1. Cs2MoTeF12 (P1, No. 1): r2SCAN+rVV10 average volume per atom 17.5 A^3/atom